First-principles data

We ran PBEsol on Hf2TiRu3Al6 (Imm2) and found that its VRH shear modulus G is 43.35 GPa, its Young's modulus (Voigt–Reuss–Hill average) is 119.6 GPa, its highest Γ-point phonon frequency of the simulation cell is 378.4 cm-1, its E_mix (ref. TiRuAl2 and HfRuAl2, both F-43m) is -1.149 meV per atom, its isotropic Poisson ratio (VRH) is 0.380 and its longitudinal sound speed in the polycrystalline material is 5.286 km/s.